Within r²SCAN+U, Na$_2$CaCoCl$_6$ (space group R3) is found to have a density of states effective mass for electrons of 10 mₑ, an effective density of states in the conduction band at 300 K of 8.3e+20 per cm³, an energy difference from the first conduction band to the next with the same spin of 0.57 eV, a separation between E$_c$↑ and E$_c$↓ of 2.18 eV, a hole eff. mass of 6.1 mₑ and a m$_h$* (DOS) of 9.9 mₑ.
MgAlF$_5$ (space group Immm) was studied in r2SCAN, where its elastic tensor component C$_{11}$ equals 258 GPa, its elastic tensor component C$_{12}$ equals 57.1 GPa, its elastic tensor component C$_{13}$ equals 32.9 GPa, its elastic tensor component C$_{22}$ equals 180 GPa, its elastic tensor component C$_{23}$ equals 23.2 GPa and its elastic tensor component C$_{33}$ equals 347 GPa.